Calculated properties

When Mg2Ir5AlB2 [P4/mbm] is calculated with r2SCAN, the stiffness coefficient c11 is 387 GPa, the stiffness coefficient c12 is 160 GPa, the stiffness coefficient c13 is 134 GPa, the stiffness coefficient c33 is 488 GPa, the stiffness coefficient c44 is 115 GPa and the stiffness coefficient c66 is 120 GPa.

When TiCoRhPt [Pmmm] is calculated with r2SCAN, the magnitude of the Ti spin magnetic moment with spin-orbit coupling is 0.35 μB, the magnitude of the Co spin magnetic moment with spin-orbit coupling is 1.83 μB, the magnitude of the Rh spin magnetic moment with spin-orbit coupling is 0.33 μB and the total spin magnetization with SOC is 1.65 μB per formula unit.

We ran r2SCAN on YAg2SbSe4 [P2/m] and found that its conduction-band effective mass along b is 0.15 mₑ, its electron mass parallel to the c-axis is 0.26 mₑ and its effective mass of electrons normal to the (100) plane is 0.41 mₑ.

We ran r²SCAN+U on Na3Yb2CrO6 [C2/m] and found that its valence-band separation Ev1 − Ev2 within the VBM spin channel is 0.00 eV.

When Gd3Ni6Si2 [Im-3m] is calculated with r2SCAN, the minimum nickel–silicon bond distance d_min is 2.40 Å and the minimum gadolinium–nickel bond distance d_min is 2.82 Å.

When Sr2Pd3BiSb4 [P-4m2] is calculated with r²SCAN+rVV10, the 450 nm reflectance is 46 %, the 550 nm reflectance is 46 %, the 633 nm reflectance is 47 % and the 650 nm reflectance is 46 %.

We ran r²SCAN+rVV10 on C16H10CdN4O4S2 [P-1] and found that its E(VB) − E(VB−1) is 0.11 eV.

When Na2CoO3 [C2/m] is calculated with r²SCAN+U, the effective hole mass along a direction 15° from the a axis is 2.1 mₑ, the hole effective mass along b is 3.8 mₑ and the mh at 15° to the (001) plane normal is 5.2 mₑ.

When Ti4InGaN2 [P-6m2] is calculated with r2SCAN, the free-carrier plasma frequency is 3.25 eV, the Fermi-surface rms average of vF is 3.48 ×10⁵ m/s, the resistivity–mean free path product (ρλ) is 18.3 ×10⁻¹⁶ Ω m², the smallest principal plasma frequency is 2.47 eV, the largest principal value of ωp is 3.58 eV and the electrical resistivity times electron mean free path (ρ·λ) for transport along the best axis is 16.4 ×10⁻¹⁶ Ω m².

We ran r²SCAN+U on MnIn2GaO6 [P1] and found that its electron effective mass is 13.00 mₑ.

We ran r2SCAN on MgZnGa2 [P4/mmm] and found that its unscreened Drude plasma energy is 10.47 eV, its unscreened plasma energy (minimum over polarisation directions) is 9.92 eV, its lowest plasmon energy is 13.47 eV, its −ε1/ε2 at 633 nm is 1.5, its αs (opaque sample) is 14 % and its luminous transmittance T_lum for a 10 nm thin film is 11 %.

We ran GW (G₀W₀@r²SCAN) on tolovkite (IrSbS) [P213] and found that its calculated smallest direct band-gap energy Eg,dir is 2.19 eV, its Z(VBM) is 0.78, its Z factor at the conduction band edge is 0.79, its calculated energy gap including spin-orbit interaction is 1.92 eV and its calculated direct band gap with SOC is 2.06 eV.